Simulation summary

Calculations on LaPdGeN (P4/nmm) with rev-vdW-DF2 yield a volume per atom of 17.5 A^3/atom.
Calculations on zinc-blende BP (-3% biaxial strain in the (110) plane) with DFT (PBEsol) yield an energy difference ΔE with respect to the unstrained lattice of 31.14 meV atom⁻¹ and an avg. in-plane stress (+ = tension) of -14.51 GPa.
Calculations on LiThNSe (R-3m) with DFT (PBEsol) yield an electron effective mass m* of 0.54 m_0.
Calculations on Sr4Au2AsP (P2/m) with DFT (r2SCAN) yield a volume per atom of 32.0 A^3/atom.